First-principles data

r2SCAN+U predicts that V2BeO6 in P-1 has a density of 2.43 g/cm³ and an energy above competing phases of 43 meV/atom.

r2SCAN, with faces that a learned potential relaxed and DFT didn't gives Co6NbTe3 in P63/m a formation energy of a 5 nm particle, from slabs that a learned potential relaxed and DFT didn't of 0.177 eV per atom.

r2SCAN+U predicts that La3AcTi4O14 in R-3m has a bulk modulus of 186 GPa.

PBEsol gives Re3Ta5Sc6N16 (102) in Amm2 a surface energy of 2.63 J/m2.

r2SCAN predicts that CsBO2 (caesium metaborate) in R-3c has a bulk modulus of 27 GPa.

PBEsol gives Sr3InGa3O14As2 in P321 a net magnetic moment of 0.00 μB/atom.

r2SCAN predicts that Mg2ReN3 in P-1 (no spin) has a density of 7.85 g/cm³, a cohesive energy of 4.88 eV/atom and a states at Fermi level of 0.243 per eV per atom.

r2SCAN predicts that L12 hafnium trialuminide in Pm-3m has a shear modulus of 71 GPa and a Young's modulus of 177 GPa.

r2SCAN predicts that Cu23Sc6 in Fm-3m has a net magnetic moment of 0.00 μB/atom.

r2SCAN+rVV10 gives HfSr3O5 in P4/mbm a shear modulus of 66 GPa and a Young's modulus of 166 GPa.

r2SCAN+rVV10 gives Bi2HgO4 in P-1 a bulk modulus of 40 GPa.

r2SCAN predicts that orthorhombic zinc tantalate has a bulk modulus of 165 GPa.